Simulation summary

Calculations on one impact of a neutral 5 eV O atom on clean TiN(100) surface (incident along the normal, on a line that passes 1.08 Å from N at the top and 1.12 Å from Ti 0.2 Å below the top, slab at 0 K, depths below the host's highest atom, negative above it) with r2SCAN molecular dynamics (remark: the total energy wasn't well conserved; one trajectory, not a mean) yield a kinetic energy of the projectile (at 44.6 fs) of 3.25 eV, a kinetic energy of the projectile (at 54.7 fs) of 3.07 eV, a kinetic energy of the projectile (at 81 fs) of 1.52 eV, a kinetic energy of the projectile (at 175.3 fs) of 0.03 eV, a kinetic energy of the projectile (at 263.5 fs) of 1.00 eV and a kinetic energy of the projectile (at 306 fs) of 0.68 eV. With r2SCAN molecular dynamics, we obtain for one impact of a neutral 50 eV Ar atom on β-Si$_{3}$N$_{4}$(0001) carrying 6.0 nm⁻² NH$_{2}$ and 6.0 nm⁻² NH, NH$_{2}$-to-Cl exchanged at 6.0 nm⁻² (incident along the normal, aimed at a point 0.1 Å from the highest Si atom, on a line that passes 1.00 Å from Cl 1.7 Å above the top and 0.10 Å from Si 0.1 Å below the top, slab at 0 K, depths below the host's highest atom, negative above it) (remark: one trajectory, not a mean) a kinetic energy of the projectile (at 32.1 fs) of 18.26 eV, a kinetic energy of the projectile (at 72.7 fs) of 2.52 eV, a kinetic energy of the projectile (at 125.9 fs) of 2.94 eV, a kinetic energy of the projectile (at 191.3 fs) of 3.05 eV and a kinetic energy of the projectile (at 238.8 fs) of 3.07 eV. Calculations on one impact of a neutral 25 eV Ar atom on Si(111), with one Cl on each top Si atom (incident along the normal, on a line that passes 1.72 Å from Cl 2.1 Å above the top and 1.72 Å from Si at the top, slab at 0 K, depths below the host's highest atom, negative above it) with r2SCAN molecular dynamics (remark: one trajectory, not a mean) yield a kinetic energy of the projectile (at 210.6 fs) of 2.59 eV. With r2SCAN molecular dynamics, we obtain for one impact of a neutral 25 eV Ar atom on initially bare monoclinic HfO2(-111), after adding 10.7 HCl per nm² (incident along the normal, on a line that passes 1.65 Å from Cl 1.4 Å below the top and 0.67 Å from H 4.0 Å below the top, slab at 0 K, depths below the host's highest atom, negative above it) (remark: the total energy wasn't well conserved; one trajectory, not a mean) a kinetic energy of the projectile (at 36.9 fs) of 24.42 eV, a kinetic energy of the projectile (at 42.9 fs) of 23.65 eV, a kinetic energy of the projectile (at 79.1 fs) of 9.61 eV, a kinetic energy of the projectile (at 183.7 fs) of 1.33 eV, a kinetic energy of the projectile (at 365.9 fs) of 1.29 eV and a kinetic energy of the projectile (at 504 fs) of 1.45 eV.